Calculated properties

uncovered (0001) face of ruthenium, surface Ru atom (bonded to 9 Ru, and to C and Ru of the adsorbate; 0.1 Å above the adsorbate-free surface's top heavy atom) beside intact adsorbed RuCp2, adsorbed at an areal density of 0.99/nm² by PBEsol ΔSCF on r2SCAN+rVV10 geometries (remark: its lab check passed, but had no case like this; partly dissociated, with a bond stretched by over 18%) → core-level Ru 3d5/2 binding energy (from the Fermi level, calibrated to one measured line) 279.86 eV, core-level Ru 3d5/2 binding-energy shift (relative to the substrate's own line) -0.13 eV